First-principles data

1. Gd2HfO5 (No. 63): DFT-r2SCAN oxygen 2p occupation number per atom 4.9, VBM-referenced center of mass of the occupied O 2p partial DOS -1.77 eV
2. Zr2Co2Au (P4/mbm): DFT-r2SCAN interband contribution to ε_2 at 3 eV 18, interband contribution to ε_2 at 5 eV 7.8
3. CsRbAuI (R3m): r²SCAN+rVV10 mean atomic volume 47.2 Å³/atom
4. MoFe4Ni (No. 216): DFT-r2SCAN bare Drude plasma energy 3.34 eV, lowest plasmon frequency 10.32 eV, plasmonic quality factor −ε_1/ε_2 at 633 nm 0.01, solar absorptance at zero transmittance 37 %, visible light transmission (VLT) through a 10 nm film 16 %, mean ε2 over 800–2500 nm (interband only, no Drude term) 59